r2SCAN + spin-orbit coupling gives C15H21N2P (space group No. 2) an energy separation of the spin-split valence bands of 0.00 meV, an α (VB spin splitting) of 0.00 eV Å, a spin splitting ΔCB of 0.00 meV and a spin-splitting coefficient αCB of 0.00 eV Å.
r2SCAN + spin-orbit coupling gives AgSiBO4 (space group No. 82) an energy separation of the spin-split valence bands of 66 meV and a spin splitting ΔCB of 0.00 meV.
r2SCAN + spin-orbit coupling predicts that Na3Tl(PO4)2 (space group No. 12) has an energy separation of the spin-split valence bands of 0.00 meV, an α (VB spin splitting) of 0.00 eV Å, a spin splitting ΔCB of 0.00 meV and a spin-splitting coefficient αCB of 0.00 eV Å.
r2SCAN + spin-orbit coupling predicts that C10H12S3 (space group C2/m) has an energy separation of the spin-split valence bands of 0.00 meV, an α (VB spin splitting) of 0.00 eV Å, a spin splitting ΔCB of 0.00 meV and a spin-splitting coefficient αCB of 0.00 eV Å.
r2SCAN + spin-orbit coupling gives C17H21N (space group P-1) an energy separation of the spin-split valence bands of 0.00 meV, an α (VB spin splitting) of 0.00 eV Å, a spin splitting ΔCB of 0.00 meV and a spin-splitting coefficient αCB of 0.00 eV Å.
r2SCAN + spin-orbit coupling predicts that C14H2F10N2 (space group No. 14) has an energy separation of the spin-split valence bands of 0.00 meV, an α (VB spin splitting) of 0.00 eV Å, a spin splitting ΔCB of 0.00 meV and a spin-splitting coefficient αCB of 0.00 eV Å.
r2SCAN + spin-orbit coupling gives RbH3Cl4 (space group No. 167) an energy separation of the spin-split valence bands of 0.00 meV, an α (VB spin splitting) of 0.00 eV Å, a spin splitting ΔCB of 0.00 meV and a spin-splitting coefficient αCB of 0.00 eV Å.
r2SCAN + spin-orbit coupling gives C10H8F3NO3S (space group No. 4) an energy separation of the spin-split valence bands of 0.00 meV, a spin splitting ΔCB of 4 meV and a spin-splitting coefficient αCB of 0.06 eV Å.